| crystal | symmetry | theory | average distance d_avg from Bi to the 6 nearest atoms [Å] |
|---|---|---|---|
| SrLiBiTe3 | P21/m | HSE06 | 3.139 |